First-principles data

## S grain-boundary diffusion in fcc Rh along the Σ5 (210)[001] symmetric tilt boundary
DFT (r2SCAN) results
remark: this method missed its lab check
activation energy including any defect formation (along [001]): 1.10 eV
activation energy including any defect formation (along [1-20]): 1.48 eV
activation energy in the easiest direction minus the bulk's: -1.07 eV
activation energy in the easiest direction minus the bulk's, plus the segregation energy: -2.87 eV

## Nb diffusion along the Σ7 (21-30)[0001] symmetric tilt grain boundary in hcp Ru
RPBE results
remark: the same calculation in r2SCAN missed its lab check
activation energy including any defect formation (along [4-510]): 3.89 eV